{"compound": "Rb2LiRhBr6", "space_group": "Fm-3m, no. 225", "method": "HSE06 under pressure (with PBEsol's cells and pressures)", "derivative of the HSE06 energy gap with respect to ln V [eV]": 0.65, "volume deformation potential aV of the smallest direct HSE06 gap [eV]": 0.57}
{"compound": "Cs2MgSiTe4", "space_group": "I-42m, no. 121", "method": "HSE06 under pressure (with r2SCAN+rVV10's cells and pressures)", "derivative of the HSE06 energy gap with respect to ln V [eV]": 2.34, "volume deformation potential aV of the smallest direct HSE06 gap [eV]": 0.74}
{"compound": "SrGa2S4", "space_group": "Fddd", "method": "HSE06, on r2SCAN's cells", "derivative of the HSE06 energy gap with respect to ln V [eV]": 0.42, "rate of change of the HSE06 band gap with pressure [meV per GPa]": -10}
{"compound": "Zn7In11Sn7P25", "space_group": "P1", "method": "HSE06, on r2SCAN's cells", "derivative of the HSE06 energy gap with respect to ln V [eV]": -5.65, "HSE06 bandgap pressure coefficient dE_g/dP [meV per GPa]": 79.5}
{"compound": "KNa2Au3As2", "space_group": "R-3m", "method": "HSE06 under pressure (with r2SCAN's cells and pressures)", "derivative of the HSE06 energy gap with respect to ln V [eV]": 4.70, "volume deformation potential aV of the smallest direct HSE06 gap [eV]": 5.26}
{"compound": "CsTl4Br5", "space_group": "P4/mmm, no. 123", "method": "HSE06 under pressure (with r2SCAN+rVV10's cells and pressures)", "derivative of the HSE06 energy gap with respect to ln V [eV]": 2.61, "volume deformation potential aV of the smallest direct HSE06 gap [eV]": 2.34}